Calculated properties

When interstitial Sb in amorphous Si2N2O (charge +1 e, most stable site in each amorphous cell, cell-averaged) is calculated with r²SCAN (remark: a learned potential made the glass; the guest binds to a flaw of the glass in some cells), the QTAIM charge of Sb is 1.03 e and the spin moment of the whole cell (N↑ − N↓) is 0 μB. We ran scalar-relativistic r²SCAN on a pair of neutral Br and Nb atoms in vacuum (lowest electronic state found, classical scattering, repulsive part of the potential, Br projectile on a stationary Nb target, lab-frame energy) (remark: not checked against measurements) and found that its Sn(E = 186 eV) is 442 eV Å², its Sn(E = 558 eV) is 821 eV Å², its Sn(E = 1860 eV) is 1440 eV Å² and its Sn(E = 5580 eV) is 2280 eV Å². When a Zr atom occupying a Mo lattice site (Zr_Mo) in 2H-MoSe2 (P63/mmc, No. 194) is calculated with HSE06 (remark: a lower state may be missing), the highest thermodynamically stable charge state is 0.00 e. When a 5-atom Al cluster on W(110) (lowest form found, unreacted with the surface) is calculated with PBEsol (remark: the same calculation in r2SCAN+rVV10 missed its lab check), the energy gain per atom on clustering of isolated adatoms (positive if clustering is favorable) is 0.35 eV, the energy to remove one atom from the cluster as an isolated adatom is 0.40 eV, the formation energy per atom relative to the bulk metal is -0.78 eV, the mean adsorption energy per atom relative to free atoms (positive = exothermic) is 4.59 eV and the E_frag (3 + 2 atoms, fragments adsorbed) is 0.59 eV. We ran LAK on r²SCAN geometries on an In atom (bonded to 6 O at 2.11 to 2.61 Å) in amorphous ternary oxide containing indium and gallium in a mole ratio of 3 to 1 (pristine, quenched model 4) (remark: such values missed their lab check, which had only other elements; a learned potential made the glass) and found that its ¹¹⁵In NQCC (C_Q) is 261 MHz. When the [1-210]-tilt symmetric grain boundary on (10-16) in hcp-Os is calculated with PBEsol + Landauer transport (remark: the same calculation in r2SCAN missed its lab check), the resistance-area product is 0.963 fΩ m², the ⟨R⟩, average electron reflection probability is 58.8 % and the Landauer–Büttiker conductance per unit area is 0.6105 ×10¹⁵ S/m². When the reaction O-ZnEt* + H2O → O-Zn(OH)* + C2H6 (co-reactant's ligand exchange; following O-H* + ZnEt2 → O-ZnEt* + C2H6; the grafted Zn is bonded to one O and one OH of the surface) on hydroxylated (111) surface of bixbyite-type In2O3, bearing 3.4 bridging OH groups per square nanometre (1.78 nm² surface cell) is calculated with r²SCAN+rVV10, the transition-state Bader charge of the reacting Zn atom is 1.21 e, the transition-state Bader charge of the reacting C atom is -0.36 e, the transition-state Bader charge of the reacting O atom is -1.21 e and the transition-state Bader charge of the reacting H atom is 0.39 e. When the reaction CH3* + H* → CH4(g) (recombinative desorption) at two neighbouring top atoms (Ge-CH3 and Ge-H) on otherwise H-covered Ge(111) (1.25 nm² cell) is calculated with transition-state theory on RPBE//r²SCAN+rVV10 (remark: r2SCAN+rVV10 missed its lab check on barriers), the decadic logarithm of the kinetic constant for passing over the barrier, k in s⁻¹, at 300 °C is -6.9, the decadic logarithm of the kinetic constant for passing over the barrier, k in s⁻¹, at 400 °C is -3.9 and the decadic logarithm of the kinetic constant for passing over the barrier, k in s⁻¹, at 500 °C is -1.7. When an O atom (neighbours Zn at 2.05 Å (which has 4 O), Zn at 2.06 Å (4 O), In at 2.13 Å (5 O), In at 2.38 Å (5 O); 2.29 Å from the defect) at an O vacancy holding one H (charge +1; as H on metal; the missing O was bonded to 3 In and 1 Ga; nearest metals Ga at 1.8 Å, In at 2.4 Å, In at 2.5 Å, In at 2.5 Å and Ga at 3.6 Å) in amorphous phase of In-Ga-Zn-O with 2:1:2 cation stoichiometry is calculated with HSE06 ΔSCF on r²SCAN geometries (remark: not checked against measurements; a learned potential made the glass; without the cell's charged background, about 0.2 eV higher per unit of positive charge), the O 1s binding energy relative to the average for oxygen in the defect-free film is 0.02 eV. We ran PBEsol on r²SCAN+rVV10 geometries on a slab model of the monoclinic ZrO2 (110) surface (P21/c, free-standing, 8 cation layers) (4 H2O adsorbed on each surface per 39 Å² cell) (remark: the same calculation in r2SCAN+rVV10 missed its lab check) and found that its surface energy per unit area (mean of both faces, relative to the crystal and free H2O at 0 K) is -0.69 J m-2 and its adsorption energy per H2O relative to the bare film (negative if favorable) is -1.238 eV. We ran HISS + transition-state theory with a kT/h prefactor on nitrogen vacancy (V_N) in the vicinity of the Si3N4/Si(001) interface (0.1 Å into the Si from interface 1, total charge +2, reaction: H in the N vacancy → the vacancy + H on a nearby anion) (remark: one path at one site in one model; the products have a lower arrangement; not checked against measurements) and found that its log10 kr (s⁻¹, ZPE-corrected, T = 125 °C) is -2.8 and its log10 kr (s⁻¹, ZPE-corrected, T = 400 °C) is 3.8. We ran HSE06 on r²SCAN geometries on an O atom (bonded to 2 In and 1 Ga; 2.74 Å from the defect) at an O vacancy holding one H (charge +1; as H on metal; the missing O was bonded to 1 In and 2 Ga; nearest metals Ga at 2.1 Å, Ga at 2.5 Å, In at 3.1 Å, Ga at 3.2 Å and Ga at 3.6 Å) in amorphous ternary oxide containing indium and gallium in a mole ratio of 2 to 1 (remark: such values missed their lab check; a learned potential made the glass) and found that its ¹⁷O quadrupolar coupling constant C_Q is 5.98 MHz.